Calculated properties

When monoclinic lanthanum tantalate (LaTaO4) (space group P21/c) is calculated with r2SCAN, the energy relative to competing phases is -51 meV/atom. We ran r2SCAN+rVV10 on triclinic WTe3O9 (space group P1) and found that its V/N is 14.0 Å3/atom. We ran r2SCAN+rVV10 on trigonal W2SiSe2S4 (space group P-3m1) (temperature: 300) and found that its largest principal value of the r2SCAN BTE lattice thermal conductivity tensor at 300 K is 66.81 W/(m K), its average lattice thermal conductivity κL at 300 K without isotope scattering (Boltzmann transport equation, r2SCAN) is 47.60 W/(m K), its Γ_4ph/Γ_total of heat-carrying phonons at 300 K (r2SCAN, BTE) is 3.0 %, its κ-weighted median phonon MFP (r2SCAN, BTE, 300 K) is 175.7 nm, its BTE-calculated LTC along the a axis at 300 K using r2SCAN is 66.81 W/(m K) and its κph(300 K) parallel to b from the Peierls–Boltzmann equation at the r²SCAN level is 66.81 W/(m K). When orthorhombic zinc diselenite (ZnSe2O5) (space group Pbcn) is calculated with r2SCAN+D4, the ρ_calc is 4.75 g/cc and the energy relative to competing phases is -9 meV/atom. We ran TASK on tetragonal ordered In0.5Al0.5P (space group P-4m2) and found that its calculated min. direct gap minus Eg (TASK mGGA) is 0.00 eV. When a (110)-oriented surface of tetragonal Na4Au2O (sodium gold oxide) (space group I4/mmm) is calculated with r2SCAN, the E_vac − EF is 2.08 eV. When ScMg2Ti4C2 (space group R-3m) is calculated with r2SCAN, the calculated E_gap is 0.00 eV. We ran rev-vdW-DF2 on orthorhombic trifluorosulfonium tetrafluoroborate ((SF3)(BF4)) (space group P212121) and found that its net spin moment is 0.00 Bohr magnetons per atom. We ran r2SCAN+U on Pr2Cu2O5 (space group Pbam) (remark: 4f levels left out) and found that its calculated minimum vertical gap between the valence and conduction bands is 1.91 eV. We ran r2SCAN on triclinic Tl2AgBrCl2 (space group P1) and found that its V/N is 28.0 Å3/atom. When Sc15Ti16N32 (space group P-4m2) (wavelength: 633, thickness: 10) is calculated with r2SCAN, the redness (a*) is -12, the colour coordinate b* is -13, the chroma in the L*a*b* color space is 18, the flat-surface solar absorptance is 51 %, the visible light transmittance of a film 10 nm thick is 72 % and the hyperbolic window width ΔE is 0.00 eV. We ran r2SCAN on ScCoAl2 (space group Cmcm) and found that its ρ_calc is 4.17 g/cc, its energy relative to competing phases is 29 meV/atom, its cohesive energy per atom is 4.49 eV atom⁻¹ and its total density of states (TDOS) at EF is 0.68 per eV per atom. We ran linear response in r2SCAN on tetragonal AlTi3Nb2N3 (aluminum titanium niobium nitride) (space group P4/mmm) (spin-orbit: if heavy) and found that its electron-phonon coupling constant is 0.60. We ran r2SCAN+U on monoclinic Mo2O3(PO4)2 (space group Pc) and found that its E_f is -2.13 eV atom⁻¹. When ZnIn3S4 (space group R-3m) is calculated with r2SCAN, the incompressibility is 30 GPa. When tetragonal ZnGaAlSiN4 (space group I-4) is calculated with HSE06, the calculated minimum vertical gap between the valence and conduction bands is 4.42 eV, the ρ_calc is 4.85 g/cc and the energy relative to competing phases is 31 meV/atom. When HgNiAsO4 (space group P-1) is calculated with r2SCAN+U, the V/N is 14.4 Å3/atom. When 1T-zirconium disulfide is calculated with HSE06, on the structure from r2SCAN+rVV10, of the electrons alone, at long wavelengths, the HSE06 birefringence is 0.752 and the n (HSE06) is 2.710. Experiment gives it a refractive index of 1.74 (at 589 nm, least principal value). We ran r2SCAN on a (100)-oriented surface of tetragonal ScMn2Co4Ga intermetallic (space group P4/mmm) and found that its γ_surf is 1.85 J m-2. When DyBO3 (space group C2/c) is calculated with r2SCAN, the incompressibility is 183 GPa. When triclinic Gd8W7Mo5O48 (gadolinium tungsten molybdenum oxide) (space group P1) is calculated with r2SCAN, the E_f is -2.75 eV atom⁻¹. When tetragonal CuAu2TaTe4 (copper gold tantalum telluride) (space group P-42m) (temperature: 300) is calculated with r2SCAN, the largest principal value of the r2SCAN BTE lattice thermal conductivity tensor at 300 K is 2.33 W/(m K), the average lattice thermal conductivity κL at 300 K without isotope scattering (Boltzmann transport equation, r2SCAN) is 2.22 W/(m K), the Γ_4ph/Γ_total of heat-carrying phonons at 300 K (r2SCAN, BTE) is 13.2 %, the κ-weighted median phonon MFP (r2SCAN, BTE, 300 K) is 136.4 nm, the BTE-calculated LTC along the a axis at 300 K using r2SCAN is 2.16 W/(m K) and the κph(300 K) parallel to b from the Peierls–Boltzmann equation at the r²SCAN level is 2.16 W/(m K). We ran r2SCAN, with independent particles on CaDy3Ni6P6O2 (space group Pmma) and found that its film k at 193 nm is 1.44 and its thin-film refractive index (n) at λ = 193 nm is 2.17. We ran r2SCAN+D4 on trigonal Nb4C3Cl2 (space group P-3m1) and found that its ρ_calc is 6.31 g/cc, its energy relative to competing phases is 18 meV/atom and its total density of states (TDOS) at EF is 0.33 per eV per atom. When tetragonal SrPd4Cu5Zn4 intermetallic (space group I4/mcm) is calculated with r2SCAN, the shear modulus is 39 GPa and the elastic modulus is 105 GPa. When monoclinic GeV3O9 (space group Cc) is calculated with r2SCAN+U, the incompressibility is 51 GPa. We ran r2SCAN on rhombohedral Zn3Ta2N3 (zinc tantalum nitride) (space group R-3m) and found that its calculated E_gap is 0.00 eV. When a (10-11)-oriented surface of hexagonal magnesium polonide (MgPo) (space group P63/mmc) is calculated with r2SCAN+rVV10, the γ_surf is 0.50 J m-2. When HgAlSbTe (space group R3m) is calculated with r2SCAN, the E_f is -0.25 eV atom⁻¹. We ran Boltzmann equation in the hybrid HSE06 on rhombohedral lithium vanadium disulfide (LiVS2) (space group R3m) (temperature: 300) (remark: without scattering by spins) and found that its mean phonon thermal conductivity at 300 K from Boltzmann transport with the HSE06 hybrid functional is 8.09 W/(m K), its phonon thermal conductivity κph in the direction where it is lowest, from the Boltzmann equation with HSE06 at 300 K is 1.98 W/(m K) and its highest-to-lowest directional ratio of lattice thermal conductivity κl at 300 K obtained by solving the BTE with HSE06 is 5.61. We ran r2SCAN on the (01-12) surface of Y2O3 (space group R-3c) and found that its γ_surf is 1.20 J m-2. As measured, Y2O3 (cubic, Ia-3) has a mean surface energy of 1.66 J/m² (surface enthalpy). When tetragonal Hf4RhN2 (hafnium rhodium nitride) (space group I4/mmm) is calculated with PBEsol, the shear modulus is 87 GPa and the elastic modulus is 229 GPa.